First-principles data

According to rVV10, S2Se2SnW (space group P-3m1) has a minimum optical phonon frequency ω_min at the Γ point (imaginary modes negative) of 27.20 1/cm.